We ran PBEsol + Landauer transport on Ag_Ni substitution at the Σ3 (112)[1-10] STGB in CsCl-type NiAl (solute concentration per unit boundary area: 2.49 nm⁻²) (remark: the same calculation in r2SCAN missed its lab check on pure metals' clean boundaries; may not be converged) and found that its solute-induced increase in specific grain boundary resistance is 0.009 fΩ m², its Sharvin-corrected specific resistance is 0.289 fΩ m², its average electron reflection coefficient is 23.3 % and its Landauer conductance per unit cross-sectional area is 0.8053 ×10¹⁵ S/m².
We ran PBEsol + Landauer transport on H at a (11-22)[1-100] STGB in hcp Ru (interstitial segregant, 1.06 atoms/nm² of boundary) (remark: the same calculation in r2SCAN missed its lab check on pure metals' clean boundaries; may not be converged) and found that its solute-induced increase in specific grain boundary resistance is 0.002 fΩ m², its Sharvin-corrected specific resistance is 0.395 fΩ m², its average electron reflection coefficient is 39.8 % and its Landauer conductance per unit cross-sectional area is 1.006 ×10¹⁵ S/m².
We ran LAK + Landauer transport on H in the Σ = 5 (210) symmetric tilt boundary of fcc Rh, tilt axis [001] (interstitial segregant, 1.24 atoms/nm² of boundary) (remark: the same calculation in r2SCAN missed its lab check on pure metals' clean boundaries; may not be converged) and found that its solute-induced increase in specific grain boundary resistance is 0 fΩ m², its Sharvin-corrected specific resistance is 0.301 fΩ m², its average electron reflection coefficient is 41.7 % and its Landauer conductance per unit cross-sectional area is 1.383 ×10¹⁵ S/m².
We ran r2SCAN + Landauer transport on Co substituting for Si at the (110) twin boundary in MnP-type NiSi (2.94 solute atoms per nm²) (remark: this method missed its lab check on pure metals' clean boundaries; what a magnetic solute adds depends strongly on the functional; may not be converged) and found that its solute-induced increase in specific grain boundary resistance is 0.46 fΩ m², its Sharvin-corrected specific resistance is 1.63 fΩ m², its average electron reflection coefficient is 49.7 % and its Landauer conductance per unit cross-sectional area is 0.3043 ×10¹⁵ S/m².
We ran r2SCAN + Landauer transport on Si in the Σ = 5 (210) symmetric tilt boundary of fcc Ir, tilt axis [001] (substituted for Ir, areal solute concentration 1.21 atoms/nm²) (remark: this method missed its lab check on pure metals' clean boundaries; may not be converged) and found that its solute-induced increase in specific grain boundary resistance is 0.112 fΩ m², its Sharvin-corrected specific resistance is 0.568 fΩ m², its average electron reflection coefficient is 53.8 % and its Landauer conductance per unit cross-sectional area is 0.9476 ×10¹⁵ S/m².
When W-decorated Σ3 (112)[1-10] coherent twin boundary of bcc Mo (substituted for Mo, areal solute concentration 1.37 atoms/nm²) is calculated with LAK + Landauer transport (remark: the same calculation in r2SCAN missed its lab check on pure metals' clean boundaries; the solute hardly binds there; the solute's site lies off the boundary plane; may not be converged), the solute-induced increase in specific grain boundary resistance is 0.009 fΩ m², the Sharvin-corrected specific resistance is 0.686 fΩ m², the average electron reflection coefficient is 44.1 % and the Landauer conductance per unit cross-sectional area is 0.6437 ×10¹⁵ S/m².
When Ti_Al substitution at the Σ3 (112)[1-10] STGB in CsCl-type RuAl (solute concentration per unit boundary area: 1.15 nm⁻²) is calculated with LAK + Landauer transport (remark: the same calculation in r2SCAN missed its lab check on pure metals' clean boundaries; may not be converged), the solute-induced increase in specific grain boundary resistance is 0.010 fΩ m², the Sharvin-corrected specific resistance is 0.707 fΩ m², the average electron reflection coefficient is 49.1 % and the Landauer conductance per unit cross-sectional area is 0.6941 ×10¹⁵ S/m².
When B at the Σ11 (113)[1-10] symmetric tilt grain boundary in fcc Cu (interstitial, 1.18 solute atoms per nm²) is calculated with PBEsol + Landauer transport (remark: the same calculation in r2SCAN missed its lab check on pure metals' clean boundaries; may not be converged), the solute-induced increase in specific grain boundary resistance is 0.0823 fΩ m², the Sharvin-corrected specific resistance is 0.147 fΩ m², the average electron reflection coefficient is 14.4 % and the Landauer conductance per unit cross-sectional area is 0.9737 ×10¹⁵ S/m².
We ran PBEsol + Landauer transport on θ-CuAl2 (101)[010] STGB containing Cl substituted for Al (solute concentration per unit boundary area: 4.34 nm⁻²) (remark: the same calculation in r2SCAN missed its lab check on pure metals' clean boundaries; a lower structure of the clean boundary exists; may not be converged) and found that its solute-induced increase in specific grain boundary resistance is 0.323 fΩ m², its Sharvin-corrected specific resistance is 0.961 fΩ m², its average electron reflection coefficient is 49.3 % and its Landauer conductance per unit cross-sectional area is 0.5130 ×10¹⁵ S/m².